Si dangling bond (three O back bonds) near the interface of SiO₂ with the polar faces of 4H-SiC, 4.6 Å into the amorphous SiO2 from interface 1, the Si face, (0001), of 4H-SiC against SiO2, total charge 0, reaction: Si-H + H2S → Si-SH + H2 | r²SCAN + harmonic transition-state theory (remark: one path at one site in one model; an end point may not be fully relaxed; only H's modes are counted; no tunnelling; not checked against measurements) | forward H/D kinetic isotope effect at 125 °C 2.8 | forward H/D kinetic isotope effect at 400 °C 2.0
an O vacancy near the interface of amorphous Al2O3 on monolayer WSe2, 1.7 Å into the amorphous Al2O3 from interface 1, total charge +2, reaction: H in the O vacancy + H on a nearby anion → the vacancy + H2 | r²SCAN+rVV10 + harmonic transition-state theory (remark: one path at one site in one model; may include a change elsewhere in the stack; a higher saddle may be missing; an end point may not be fully relaxed; more than one step, with one saddle converged; the reactants have a lower arrangement; only H's modes are counted, with one too many at the saddle; no tunnelling; not checked against measurements) | forward H/D kinetic isotope effect at 125 °C 0.8 | forward H/D kinetic isotope effect at 400 °C 0.9
V_O near the m-HfO₂(001)/a-SiO₂ interface, 6.0 Å into the amorphous SiO2 from interface 1, total charge 0, reaction: Si-Si + NH3 → Si-NH2 + H-Si | r²SCAN + harmonic transition-state theory (remark: one path at one site in one model; only H's modes are counted; no tunnelling; not checked against measurements) | forward H/D kinetic isotope effect at 125 °C 3.8 | forward H/D kinetic isotope effect at 400 °C 2.4 | reverse H/D kinetic isotope effect at 125 °C 1.9 | reverse H/D kinetic isotope effect at 400 °C 1.6
an N vacancy near the interface of pseudomorphic Al0.5Ga0.5N on GaN(0001), 1.0 Å into the Al0.5Ga0.5N from interface 1, the Ga face, (0001), of GaN against Al0.5Ga0.5N, total charge +2, reaction: H in the N vacancy → the vacancy + H on a nearby anion | r²SCAN + harmonic transition-state theory (remark: one path at one site in one model; only H's modes are counted; no tunnelling; not checked against measurements) | forward H/D kinetic isotope effect at 125 °C 1.1 | forward H/D kinetic isotope effect at 400 °C 1.3
a regular Si-O bond near the interface of nitrided SiO2 on Si(001), 0.9 Å into the amorphous SiO2 from interface 1, total charge 0, reaction: among the atoms of Si-O + HF, a step that breaks F-H and forms Si-F and O-H | r²SCAN + harmonic transition-state theory (remark: one path at one site in one model; a more direct path may be much lower; only H's modes are counted, with one too many at the saddle; no tunnelling; not checked against measurements) | forward H/D kinetic isotope effect at 125 °C 1.0 | forward H/D kinetic isotope effect at 400 °C 1.0 | reverse H/D kinetic isotope effect at 125 °C 1.1 | reverse H/D kinetic isotope effect at 400 °C 1.0
a Ga dangling bond (backed by three N) near the interface of SiO2 on the polar faces of GaN, 0.7 Å into the GaN from interface 1, the Ga face, (0001), of GaN against SiO2, total charge 0, reaction: among the atoms of Ga-H + H′2, a step that breaks Ga-O, Ga-H and H-H and forms Ga-H and H-H | r²SCAN + harmonic transition-state theory (remark: one path at one site in one model; a more direct path may be much lower; only H's modes are counted, with one too many at the saddle; no tunnelling; not checked against measurements) | forward H/D kinetic isotope effect at 125 °C 1.6 | forward H/D kinetic isotope effect at 400 °C 1.5
vacant O site near the interface of Al-doped HfO₂/SiO₂ on Si(001), 0.8 Å into the amorphous SiO2 from interface 2, the first interface of SiO2 with HfO2, total charge 0, reaction: Si-Si + H2O → Si-OH + H-Si | r²SCAN + harmonic transition-state theory (remark: one path at one site in one model; an end point may not be fully relaxed; only H's modes are counted, with one too many at the saddle; no tunnelling; not checked against measurements) | forward H/D kinetic isotope effect at 125 °C 2.5 | forward H/D kinetic isotope effect at 400 °C 1.6 | reverse H/D kinetic isotope effect at 125 °C 1.3 | reverse H/D kinetic isotope effect at 400 °C 1.1
near-interface Si dangling bond with three Si back-bonds at HfO₂/Si(001), 0.7 Å into the Si from interface 2, the lower (001) face of Si against HfO2, total charge 0, reaction: Si-H + NH3 → Si-NH2 + H2 | r²SCAN + harmonic transition-state theory (remark: one path at one site in one model; an end point may not be fully relaxed; more than one step, with one saddle converged; only H's modes are counted; no tunnelling; not checked against measurements) | forward H/D kinetic isotope effect at 125 °C 1.7 | forward H/D kinetic isotope effect at 400 °C 1.5